{"compound": "bare Mo(110) surface", "system": "surface Mo atom (bonded to 10 Mo, and to N of the adsorbate; 0.2 Å above the adsorbate-free surface's top heavy atom; one of 3 alike) beside intact adsorbed Hf(NEt2)4, coverage = 0.65/nm2", "method": "PBEsol ΔSCF on r2SCAN+rVV10 geometries", "remark": "its lab check passed, but had no case like this", "core-level Mo 3d5/2 binding energy (from the Fermi level, calibrated to one measured line) [eV]": 227.78, "core-level Mo 3d5/2 binding-energy shift (relative to the substrate's own line) [eV]": -0.12}